Computed values

When a Si vacancy close to the Si(001)/SiO₂ interface in model no. 3 (Δz = 8.8 Å into Si from interface 2, site with coordination 4 (all Si)) is calculated with TASK (remark: one site in one model; shallow levels aren't counted; a nearby site is lower; a lower state of another sort isn't counted; the defect moves or rebonds away from this site; the carrier is trapped on other atoms nearby), the thermodynamically stable charge state with the Fermi level at the Si valence band maximum is 0.00 e and the stable defect charge at the n-type limit of the Si gap (E_F = E_CBM) is -2 e.
When an O vacancy near the interface of Hf0.5Zr0.5O2/SiO2 on Si(001) (0.8 Å into the amorphous SiO2 from interface 3, the second interface of SiO2 with Hf0.5Zr0.5O2, at a site bonded to 1 Hf + 1 Si + 1 Zr) is calculated with HISS (remark: one site in one model; shallow levels aren't counted; the defect moves or rebonds away from this site), the thermodynamically stable charge state with the Fermi level at the Si valence band maximum is 2 e and the stable defect charge at the n-type limit of the Si gap (E_F = E_CBM) is 0.00 e.
We ran HISS on interstitial hydrogen near the HfO₂/Si(001) heterointerface (7.9 Å into the Si from interface 2, the lower (001) face of Si against HfO2, bonded to 2 Si at charge +1, bonded to 1 Si at charge -1) (remark: one site in one model; shallow levels aren't counted; its depth differs with its charge) and found that its thermodynamically stable charge state with the Fermi level at the Si valence band maximum is 1 e and its stable defect charge at the n-type limit of the Si gap (E_F = E_CBM) is -1 e.
When N-vacancy defect near the interface between Si₄O₅N₂ and Si(001) (distance to interface 1 = 2.1 Å, in a-Si₄O₅N₂, Si coordination number 3) is calculated with TASK (remark: one site in one model; shallow levels aren't counted; the defect moves or rebonds away from this site; includes a wider rearrangement of the stack), the thermodynamically stable charge state with the Fermi level at the Si valence band maximum is 1 e and the stable defect charge at the n-type limit of the Si gap (E_F = E_CBM) is -1 e.
When near-interface Si dangling bond (back bonds: 2 Si, 1 O) in HfSiO₄ on Si(001) (depth 0.7 Å in the Si, upper (001) face against HfSiO₄, interface 1) is calculated with r2SCAN meta-GGA (remark: one site in one model; shallow levels aren't counted), the thermodynamically stable charge state with the Fermi level at the Si valence band maximum is 1 e and the stable defect charge at the n-type limit of the Si gap (E_F = E_CBM) is 0.00 e.
We ran HISS on N-vacancy defect near the interface between Si₃N₄ and Si(001) (distance to interface 1 = 2.4 Å, in a-Si₃N₄, Si coordination number 3) (remark: one site in one model; shallow levels aren't counted; includes a wider rearrangement of the stack) and found that its thermodynamically stable charge state with the Fermi level at the Si valence band maximum is 1 e and its stable defect charge at the n-type limit of the Si gap (E_F = E_CBM) is -1 e.